{"compound": "InGaZnO4 with an amorphous structure", "system": "Ga atom (bonded to 4 O at 1.84 to 1.87 Å), defect-free, quenched sample 1", "method": "r²SCAN", "remark": "such values missed their lab check; a learned potential made the glass", "⁷¹Ga NMR quadrupolar coupling parameter C_Q [MHz]": -8.0, "ηQ": 0.64}
{"compound": "1T-HfS2", "system": "interstitial Si atom, in the growth that favours it most, with chemical potentials relative to the elements of 0 eV for Si", "method": "r2SCAN+rVV10 with HSE06 band edges", "remark": "a lower state may be missing; the guest may have taken a host atom's site; not checked against measurements", "ΔEf(q = +2) with the Fermi energy at the VBM [eV]": -1.32, "defect formation energy with EF halfway between the VBM and CBM [eV]": 0.54}
{"compound": "C_O in the W(110)/m-HfO2(010)/W(110) stack", "system": "1.4 Å from the electrode's outer plane at interface 1, at a site bonded to 1 Hf + 2 W, 9.4×10¹³ per cm²", "method": "GGA-PBEsol", "remark": "one site in one model; the defect moves or rebonds away from this site", "number of electrons the electrode gains from the defect, from Bader analysis": -0.42, "net Bader charge of the C atom [e]": -1.66}
{"compound": "ligand dissociation (Al(N(CH3)2)3Cl* → Al(N(CH3)2)2Cl* + N(CH3)2*) on the Al termination of Al3Ta(110)", "method": "rev-vdW-DF2", "remark": "this method puts whole depositions too far uphill", "ΔE_rxn (species adsorbed separately) [eV]": -1.00}
{"compound": "perovskite SrTiO3", "system": "(110) film clamped to the lattice of SrRuO3, space group Cc", "method": "r2SCAN+rVV10", "remark": "not checked against measurements; its symmetry isn't settled", "effective coordination number of Ti": 5.9, "max. Ti displacement from ideal site [angstrom]": 0.07, "max. O displacement from ideal site [angstrom]": 0.11}
{"compound": "amorphous Ta2O5 with 4.7 OH per 100 Å² of surface", "system": "reaction O-H* + Ru(tmm)(CO)3 → O-Ru(CO)3(tmm·H)* (Ru(tmm)(CO)3 = tricarbonyl(trimethylenemethane)ruthenium) at a full inhibitor layer of (dimethylamino)trimethylsilane (bound by SiMe3(NMe2) + H* → SiC3H9* + C2H7N; 3.9 per nm²), less one molecule per cell,, 1.27 nm² cell", "method": "r2SCAN+rVV10", "remark": "one patch of a glass that a learned potential made; the slab has a lower form", "Bader charge on the reacting O atom in the transition state [e]": -1.14, "Bader charge on the reacting H atom in the transition state [e]": 0.24, "Bader charge on the reacting Ru atom in the transition state [e]": 0.97, "Bader charge on the reacting C atom in the transition state [e]": -0.19}
{"compound": "alpha-Al2O3", "space_group": "R-3c", "system": "Sb substituting for Al, charge +2, no free-carrier scattering, 1e20 defects/cm³, averaged over directions", "method": "r2SCAN + T-matrix and Boltzmann transport", "remark": "this method missed its lab check on dopants that give free carriers; the defect's scattering is probably a little low", "drop in κ_lat at T = 300 K [%]": 28, "increase in thermal resistivity at 300 K [m K/kW]": 9.6}
{"compound": "sinoite (Si2N2O)", "system": "F substituting for O paired with an interstitial H atom, charge -1, spin 1/2, about Cs symmetry, nucleus: Si with 1 H at 1.76 Å, 3 N at 1.79 to 1.81 Å, 1 F at 1.90 Å and 1 Si at 2.47 Å, with the most spin, mean of 2 alike", "method": "DD-PBE0 on HSE06 geometries", "remark": "this charge is never the stable one", "local spin population from Voronoi analysis [electrons]": 0.244}
{"compound": "amorphous HfO2 with 6.7 OH per 100 Å² of surface", "system": "bis(ethylcyclopentadienyl)ruthenium adsorbed on a full inhibitor layer of acetic acid (bound by AcOH + OH* → C2H3O2* + H2O; 6.7 per nm²), 1.19 nm² cell, gas at 10 Pa", "method": "transition-state theory on ωB97M-V//r2SCAN+rVV10", "remark": "not checked against measurements; one patch of a glass that a learned potential made; with estimated vibrations", "log10(θ) at adsorption-desorption equilibrium for the intact molecule, 250 °C, reactions ignored": -6.9}
{"compound": "*NH3 → *NH2 + *H on CH2CHCH2*-precovered Mo(110), 1.8 CH2CHCH2* nm⁻²", "system": "1.12 nm² cell", "method": "harmonic transition-state theory on r2SCAN+rVV10//rev-vdW-DF2", "remark": "the same calculation in rev-vdW-DF2 missed its lab check on clean surfaces' barriers", "base-10 logarithm of the forward reaction rate constant in s⁻¹ at 200 °C": 7.0, "base-10 logarithm of the forward reaction rate constant in s⁻¹ at 300 °C": 7.9, "base-10 logarithm of the forward reaction rate constant in s⁻¹ at 400 °C": 8.6, "log10 of the reverse rate coefficient in s⁻¹ per surface site at 300 °C, for unit coverages of the reacting species": -1.9}
{"compound": "bare Cu(111) slab", "system": "reaction [C4H9S]* + Hf(NEtMe)4 → NEtMe* + [C4H9S]Hf(NEtMe)3* (Hf(NEtMe)4 = tetrakis(ethylmethylamido)hafnium) at a full inhibitor layer of butanethiol (bound by BuSH → C4H9S* + ½ H2; 6.1 per nm²), 1.48 nm² cell, gas at 10 Pa", "method": "transition-state theory on r2SCAN+rVV10", "remark": "not checked against measurements; a higher saddle may lie on the way; a surface atom is drawn up, over an unknown barrier; an inhibitor lifts off the surface, over an unknown barrier; from a constrained structure, not a true saddle; with estimated vibrations", "log10(A / s⁻¹) for the reaction from the adsorbed state at 250 °C": 12.4, "log10 of the rate constant from the adsorbed state in s⁻¹ at 250 °C": -13.0}
{"compound": "TiO2:Al (rutile, 2 Al_Ti + 1 V_O in 16 f.u.)", "system": "lowest arrangement found, (101) film strained 50% of the way to the lattice of RuO2, space group P1, the ideal rutile cell's axes, single domain at 0 K and fixed strain", "method": "DFT-LDA", "remark": "the same calculation in r2SCAN+rVV10 missed its lab check; the rutile cell can't hold a distortion that may lower it; for one orientation of the dopants; the cell is polar, so this may be a frozen ferroelectric's response; r2SCAN+rVV10 missed a lab check of how strain shifts anatase's soft mode; undoped rutile TiO2 comes out much too soft", "induced out-of-plane polarisation at a field of 1 MV/cm, in the softer sense [μC/cm2]": 15.02, "energy-storage density W at 1 MV/cm normal to the film in the softer sense [J/cm³]": 6.23}
{"compound": "dehydrated a-SiO2 with 1.4 free OH groups per nm² and strained, exposed Si atoms", "system": "gain peak (mostly the antisymmetric deformation of CH3 bonded to Si) in the infrared difference spectrum (after less before, reacting groups only, field normal to the surface, 20 cm-1 line width) of the step O-H* + SiMe3(NMe2) → O-SiMe3* + HNMe2, 1.5 nm² cell", "method": "r2SCAN+rVV10", "remark": "not checked against measurements; one small patch, and a learned potential made the glass; the product may have lower forms", "IR band strength gained per cell, quoted for a single line with the same peak height [km/mol]": 4.3}
{"compound": "the gas-phase reaction TiCl3(OEt) → TiCl3 + OEt", "method": "a collision-limit estimate on ωB97M-V//PBE0-D3(BJ)", "remark": "not checked against measurements; unsure, as CCSD(T) disagrees", "log10 of the upper-bound first-order rate constant (s⁻¹) in the high-pressure limit at 200 °C": -21.6, "log10 of the upper-bound first-order rate constant (s⁻¹) in the high-pressure limit at 300 °C": -14.5, "log10 of the upper-bound first-order rate constant (s⁻¹) in the high-pressure limit at 400 °C": -9.4}
{"compound": "wurtzite Al0.67Sc0.33N(0001) film sandwiched between Ti-terminated TiN(111) electrodes under short-circuit conditions", "system": "10 cation planes thick, ordered alloy with zigzag chains of the rarer cation, rock-salt TiN strained to fit the film, abrupt single-domain model, at the interface that the polarization points away from", "method": "r2SCAN+rVV10", "remark": "not checked against measurements; the electrode is strained by up to 5.6%", "area-normalised count of contacts from film nitrogen to electrode titanium [per nm²]": 25.3, "length of the shortest contact between nitrogen in the film and titanium in the electrode [angstrom]": 2.22, "mean contact distance d(N_film–Ti_electrode) [angstrom]": 2.30, "area-normalised count of contacts from film aluminum to electrode titanium [per nm²]": 14.5, "length of the shortest contact between aluminum in the film and titanium in the electrode [angstrom]": 2.63, "mean contact distance d(Al_film–Ti_electrode) [angstrom]": 2.87}
{"compound": "a-InGaO (In:Ga = 1:5)", "system": "O atom (neighbours Ga at 1.78 Å (which has 3 O), Ga at 1.91 Å (4 O), Ga at 2.11 Å (5 O); 2.77 Å from the defect) at an O vacancy holding two H (charge +1; as H2; the missing O was bonded to 1 In and 2 Ga; nearest metals Ga at 1.9 Å, Ga at 2.2 Å, In at 2.4 Å, Ga at 3.3 Å and Ga at 3.6 Å)", "method": "r²SCAN", "remark": "a learned potential made the glass; this form is never the stable one in HSE06", "s contribution to the local spin moment in the PAW sphere [electrons]": 0.002, "p-electron spin moment of the atom within its PAW sphere [electrons]": 0.029}
{"compound": "perovskite CaTiO3 with 2 La for Ca and 2 Al for Ti in 8 formula units", "system": "one quasi-random cell, stress-free, space group P1, pseudocubic axes a ≤ b ≤ c", "method": "r2SCAN+rVV10", "remark": "not checked against measurements; the perovskite cell's tilts and polarity may come from its cation order", "mean interoctahedral B–X–B bond angle [degrees]": 158.6, "maximum lattice angle deviation from 90° [degrees]": 0.2}
{"compound": "a single Ti adatom on Ni(111)", "method": "r2SCAN+rVV10", "remark": "this method missed its lab check on barriers", "hopping diffusion barrier E_hop along the lowest-barrier direction [eV]": 0.117}
{"compound": "GaP", "space_group": "F-43m", "system": "cleavage along the (110) plane, cut between atomic planes 1.93 Å apart, with Ga and P outermost on both sides", "method": "r²SCAN", "unrelaxed separation energy at an opening displacement of 0.15 Å [J m-2]": 0.084, "unrelaxed separation energy at an opening displacement of 0.3 Å [J m-2]": 0.284, "unrelaxed separation energy at an opening displacement of 0.45 Å [J m-2]": 0.549, "unrelaxed separation energy at an opening displacement of 0.6 Å [J m-2]": 0.842, "unrelaxed separation energy at an opening displacement of 0.8 Å [J m-2]": 1.235, "unrelaxed separation energy at an opening displacement of 1.05 Å [J m-2]": 1.679}
{"compound": "gas-phase reaction Mg(OH)2 → Mg(OH) + OH", "method": "a collision-limit estimate on CCSD(T)//PBE0-D3(BJ)", "remark": "not checked against measurements", "log10 of the upper-bound first-order rate constant (s⁻¹) in the high-pressure limit at 200 °C": -33.1, "log10 of the upper-bound first-order rate constant (s⁻¹) in the high-pressure limit at 300 °C": -24.4, "log10 of the upper-bound first-order rate constant (s⁻¹) in the high-pressure limit at 400 °C": -18.3}
{"compound": "C2H4 adsorbed on Si-terminated Mo3Si(110)", "method": "optB88-vdW//rev-vdW-DF2", "remark": "the same calculation in rev-vdW-DF2 missed its lab check on binding energies", "harmonic free energy of adsorption at 10 Pa and 200 °C [eV]": 0.46, "harmonic free energy of adsorption at 10 Pa and 300 °C [eV]": 0.71, "harmonic free energy of adsorption at 10 Pa and 400 °C [eV]": 0.95}
{"compound": "amorphous In2O3", "system": "In atom (bonded to 6 O; 3.48 Å from the defect) at an O vacancy holding one H (charge +1; as H on metal; the missing O was bonded to 3 In; nearest metals In at 2.1 Å, In at 2.3 Å, In at 3.1 Å, In at 3.7 Å and In at 3.9 Å)", "method": "HSE06 on r2SCAN geometries", "remark": "such values missed their lab check, which had only other elements; a learned potential made the glass; includes a lasting rearrangement of the glass", "¹¹⁵In quadrupolar coupling constant C_Q [MHz]": -159}
{"compound": "hydrolytic Si–N scission by liquid H2O in a Si(NH2)3-NHSi(OH)3 cluster representing silicon nitride", "system": "3 further explicit waters, in pure water, associative path", "method": "ωB97M-V/SMD//B3LYP-D4", "remark": "this method missed its lab check; in ωB97M-V/SMD it lies below a neighboring minimum, so is no barrier from that side", "ΔG(separated reactants → H-transfer TS3) at 25 °C [kJ mol⁻¹]": 15.0, "ΔG(isolated reactants → H-transfer TS4) at 25 °C [kJ mol⁻¹]": 16.8}
{"compound": "an isolated pair of neutral P and Ag atoms", "system": "lowest electronic state found, the interaction energy over the bare nuclei's repulsion", "method": "scalar-relativistic r2SCAN", "remark": "not checked against measurements", "screening function at r = 0.6 Å": 0.0442, "screening function at r = 0.7 Å": 0.0316, "screening function at r = 0.8 Å": 0.0223, "screening function at r = 0.9 Å": 0.0151, "screening function at r = 1 Å": 0.0103, "screening function at r = 1.1 Å": 0.00699}
{"compound": "a free-standing (111) film of 5 cation layers cut from polar orthorhombic (Pca21) Hf0.5Zr0.5O2", "system": "polar axis c, Hf and Zr in alternate planes, with 2 × (OH⁻ added on the positive face and H⁺ added on the negative face) per 45 Å² cell", "method": "r2SCAN+rVV10", "remark": "not checked against measurements; includes the effect of the field from its faces' net charge; it may have no barrier to the lower form; only metastable", "surface excess energy per unit area relative to the parent crystal and gaseous H2O at 0 K, averaged over both sides [J m-2]": 0.957, "energy above the monoclinic bulk (space group P21/c), with H2O referenced to the free molecule at 0 K [meV per cation]": 309.8, "reaction energy relative to the bare film per pair of charges added to the surfaces, with uptake of H2O (negative if favorable) [eV]": -1.998, "energy relative to the most stable structure found for this film [meV per cation]": 6}
{"compound": "Ga2O3 with an amorphous structure", "system": "mean spectrum of 32 random O atoms, defect-free, 1 eV broadening, energy scale calibrated to ZnO's measured peak", "method": "LAK with a full core hole on r2SCAN geometries", "remark": "not checked against measurements; a learned potential made the glass", "oxygen K-shell absorption cross-section σ at the spectrum's only peak [Mb]": 1.10}
{"compound": "planar-constrained hexagonal h-GaN with 8.33% of the cations replaced by La", "system": "clamped to the wurtzite phase's (0001) plane at +2% biaxial strain, one quasi-random Ga44La4N48 cell", "method": "r²SCAN", "remark": "the same calculation in HSE06 missed its lab check", "calculated energy gap (counting any defect levels) [eV]": 1.9}
{"compound": "La-substituted polar orthorhombic HfO2 with La on 12.5% of cation sites and 3.12% of the O sites vacant to compensate it", "system": "(001) film at 0% biaxial strain, one quasi-random Hf28La4O62 cell, single domain, axis 1 the long one and 3 along the polarization as counted from fluorite", "method": "r²SCAN", "remark": "not checked against measurements", "elastic constant C11 [GPa]": 294, "elastic constant C22 [GPa]": 357, "elastic constant C33 [GPa]": 373, "elastic constant C23 [GPa]": 130, "elastic constant C13 [GPa]": 105, "elastic constant C12 [GPa]": 121}
{"compound": "ordered Sc0.125Al0.875N", "space_group": "Cm", "system": "Co substituting for Sc, an ordered alloy", "method": "DD-RSH-CAM", "remark": "this method missed its lab check on levels", "ZPL energy for electron capture by the 0 charge state [eV]": 3.30, "relaxation energy for electron capture in charge state 0 [eV]": 0.74, "avg. phonon energy (e⁻ capture at q = 0) [meV]": 91, "lower bound on the Huang–Rhys factor S for electron capture in charge state 0": 8.2, "classical nonradiative multiphonon (NMP) barrier for electron capture in charge state 0 [eV]": 2.22, "luminescence band maximum for radiative capture of an electron by the defect with charge 0 [eV]": 2.56}
{"compound": "H-covered Ge(110)", "system": "reaction H* + H* → H2(g) (recombinative desorption) at two top atoms that surface each other across a trough (Ge-H and Sn-H), 1.36 nm² cell", "method": "HSE06-D3(BJ)//r2SCAN+rVV10 with a ωB97M-V cluster correction", "remark": "r2SCAN+rVV10 missed its lab check on barriers", "energy barrier [eV]": 1.73, "ΔE‡_rev (adsorbed products) [eV]": 0.04, "Ea,overall incl. desorption (largest energy increase from any state to a later one) [eV]": 1.83}
{"compound": "pseudomorphic molybdenum on titanium (0001)", "method": "r2SCAN+rVV10", "remark": "this method missed its lab check on wetting; the slab's magnetism may be an artefact", "energy change per atom on transferring metal from its unstrained bulk to monolayer 1 (negative when it wets) [eV]": 0.60, "energy change per atom on transferring metal from its unstrained bulk to monolayer 2 [eV]": 0.19, "energy change per atom on transferring metal from its unstrained bulk to monolayer 3 [eV]": 0.39, "formation energy of the first monolayer per unit area, from the bulk metal and the bare substrate [J m-2]": 1.30, "Eb(1 ML) = (E_slab + N E_atom − EML/slab)/N [eV]": 5.39, "energy per film atom to move the first monolayer from on top of the substrate to just below its top layer [eV]": -0.59}
{"compound": "CH2CH* + O* → C2H2* + OH* on W(110)", "method": "optB88-vdW//rev-vdW-DF2", "remark": "the same calculation in rev-vdW-DF2 missed its lab check; a lower path, on which other bonds change too, may exist", "activation energy Ea (reference: reactants adsorbed separately) [eV]": 1.40}